Simulation summary

| formula | symmetry | case | lab value | method | result |
|---|---|---|---|---|---|
| Si23CSe48 | C2 | - | - | rev-vdW-DF2 | mass per unit volume 3.73 g/cc; decomposition energy (negative if stable) 53 meV per atom |
| Ag2InGaO4 | C2/m | - | - | r2SCAN meta-GGA | mass per unit volume 7.23 g/cc; decomposition energy (negative if stable) 28 meV per atom; cohesive energy of the solid 4.10 eV atom⁻¹ |
| BaLaCuTe3 | Pnma | no spin | - | r2SCAN meta-GGA | mass per unit volume 6.19 g/cc; cohesive energy of the solid 4.31 eV atom⁻¹ |
| Ba2ZnSe3 | Pnma | - | - | r2SCAN+rVV10 | mass per unit volume 5.42 g/cc; decomposition energy (negative if stable) -17 meV per atom; cohesive energy of the solid 4.26 eV atom⁻¹ |
| NbAu2 | P6/mmm | - | - | r2SCAN meta-GGA | mass per unit volume 15.66 g/cc; decomposition energy (negative if stable) -28 meV per atom; cohesive energy of the solid 4.59 eV atom⁻¹; total density of states (TDOS) at EF 0.27 per eV per atom |
| Ni2Ga | P63/mmc | - | - | r2SCAN meta-GGA | mass per unit volume 9.05 g/cc; decomposition energy (negative if stable) 32 meV per atom; cohesive energy of the solid 4.35 eV atom⁻¹; total density of states (TDOS) at EF 0.39 per eV per atom |
| Ti4MnSb2 | I4/mcm | - | - | r2SCAN meta-GGA | mass per unit volume 6.08 g/cc; decomposition energy (negative if stable) 24 meV per atom; cohesive energy of the solid 4.33 eV atom⁻¹; total density of states (TDOS) at EF 0.41 per eV per atom |
| Sc5Ge2 | C2/c | - | - | r2SCAN meta-GGA | mass per unit volume 4.03 g/cc; decomposition energy (negative if stable) 59 meV per atom; cohesive energy of the solid 4.62 eV atom⁻¹; total density of states (TDOS) at EF 0.59 per eV per atom |
| ZrCu5 | F-43m | - | - | r2SCAN+rVV10 | mass per unit volume 8.65 g/cc; decomposition energy (negative if stable) 1 meV per atom; cohesive energy of the solid 4.58 eV atom⁻¹; total density of states (TDOS) at EF 0.63 per eV per atom |
| LaEuN2 | R-3m | - | - | r2SCAN+rVV10 | mass per unit volume 7.69 g/cc; decomposition energy (negative if stable) 38 meV per atom; cohesive energy of the solid 5.43 eV atom⁻¹; total density of states (TDOS) at EF 0.76 per eV per atom |
| Sr16Mn7Mo8AsO48 | P1 | - | - | r2SCAN+U | mass per unit volume 5.43 g/cc; decomposition energy (negative if stable) 22 meV per atom |
| Ti8BC7 | Fm-3m | - | - | r2SCAN meta-GGA | mass per unit volume 4.82 g/cc; cohesive energy of the solid 6.96 eV atom⁻¹; total density of states (TDOS) at EF 0.176 per eV per atom |
| Sr16HfGe7O32 | P1 | no spin | - | r2SCANh | mass per unit volume 5.12 g/cc |
| Cu3SnS4 | I-42m | - | density 4.56 g/cm³ (kuramite, calculated from cell, X-ray) | r2SCAN+rVV10 | mass per unit volume 4.79 g/cc; cohesive energy of the solid 3.96 eV atom⁻¹; total density of states (TDOS) at EF 0.466 per eV per atom |
| Li3CuO3 | P42/mnm | - | density 3.17 g/cm³ (Li3AuO3 type, powder) | r2SCAN+rVV10 | mass per unit volume 3.33 g/cc; decomposition energy (negative if stable) -33 meV per atom; cohesive energy of the solid 4.15 eV atom⁻¹ |
| BaGe7P10 | P1 | - | - | r2SCAN meta-GGA | mass per unit volume 3.97 g/cc; decomposition energy (negative if stable) 44 meV per atom; cohesive energy of the solid 3.69 eV atom⁻¹ |
| YbAl3(BO3)4 | R32 | - | density 4.574 g/cm³ (single crystal, X-ray density, X-ray diffraction) | r2SCAN meta-GGA | mass per unit volume 4.55 g/cc; decomposition energy (negative if stable) -10 meV per atom; cohesive energy of the solid 6.60 eV atom⁻¹ |
| Sc2InSe4 | Cmcm | - | - | r2SCAN+rVV10 | mass per unit volume 5.27 g/cc; decomposition energy (negative if stable) 95 meV per atom; cohesive energy of the solid 4.63 eV atom⁻¹; total density of states (TDOS) at EF 0.29 per eV per atom |
| RbSnBr3 | Pnma | - | - | rev-vdW-DF2 | mass per unit volume 4.30 g/cc |
| orthorhombic GdFeO3 | - | - | density 7.531 g/cm³ (single crystal, X-ray density, X-ray diffraction) | r2SCAN meta-GGA | mass per unit volume 7.56 g/cc; decomposition energy (negative if stable) -4 meV per atom; cohesive energy of the solid 6.20 eV atom⁻¹ |
| YZr2Ga | P4/mmm | - | - | r2SCAN meta-GGA | mass per unit volume 6.40 g/cc; decomposition energy (negative if stable) 183 meV per atom; cohesive energy of the solid 4.81 eV atom⁻¹; total density of states (TDOS) at EF 0.87 per eV per atom |
| La2CoSb4 | P-4m2 | - | - | r2SCAN meta-GGA | mass per unit volume 6.96 g/cc; decomposition energy (negative if stable) 79 meV per atom; cohesive energy of the solid 4.10 eV atom⁻¹; total density of states (TDOS) at EF 0.45 per eV per atom |
| CuPt-ordered InGaP2 | - | - | - | r2SCAN+rVV10 | mass per unit volume 4.50 g/cc; decomposition energy (negative if stable) 41 meV per atom; cohesive energy of the solid 3.59 eV atom⁻¹ |
| Fe4GaAl3 | Pmmm | - | - | r2SCAN meta-GGA | mass per unit volume 6.09 g/cc; decomposition energy (negative if stable) -4 meV per atom; cohesive energy of the solid 4.26 eV atom⁻¹; total density of states (TDOS) at EF 0.22 per eV per atom |
| Ba7Sr8Pb(O2)16 | P1 | - | - | r2SCAN meta-GGA | mass per unit volume 5.24 g/cc; decomposition energy (negative if stable) 58 meV per atom; cohesive energy of the solid 4.52 eV atom⁻¹ |
| FeHf15N8 | Imm2 | - | - | r2SCAN meta-GGA | mass per unit volume 13.02 g/cc; decomposition energy (negative if stable) 133 meV per atom; cohesive energy of the solid 7.00 eV atom⁻¹; total density of states (TDOS) at EF 0.38 per eV per atom |
| InGe2Sb | I-42d | - | - | DFT (PBEsol) | mass per unit volume 5.49 g/cc; decomposition energy (negative if stable) 153 meV per atom; total density of states (TDOS) at EF 0.05 per eV per atom |
| La8In23 | P4/mmm | no spin | - | r2SCAN meta-GGA | mass per unit volume 7.24 g/cc; cohesive energy of the solid 3.36 eV atom⁻¹; total density of states (TDOS) at EF 0.58 per eV per atom |
| Cd2Sn2SbP3 | C2 | - | - | r2SCAN+rVV10 | mass per unit volume 5.16 g/cc; decomposition energy (negative if stable) 25 meV per atom; cohesive energy of the solid 2.99 eV atom⁻¹ |
| Sc6CoCu5 | Immm | - | - | r2SCAN+rVV10 | mass per unit volume 5.40 g/cc; decomposition energy (negative if stable) 11 meV per atom; cohesive energy of the solid 4.51 eV atom⁻¹; total density of states (TDOS) at EF 0.63 per eV per atom |
| Pd2Zn5 | C2/c | - | - | r2SCAN meta-GGA | mass per unit volume 9.12 g/cc; decomposition energy (negative if stable) 33 meV per atom; cohesive energy of the solid 2.60 eV atom⁻¹; total density of states (TDOS) at EF 0.28 per eV per atom |
| TiS2 | P-3m1 | - | density 3.22 g/cm³ (293 K), cohesive energy 326.2 kcal/mol (CdI2 type) | r2SCAN meta-GGA | mass per unit volume 3.07 g/cc; decomposition energy (negative if stable) -33 meV per atom; cohesive energy of the solid 5.03 eV atom⁻¹ |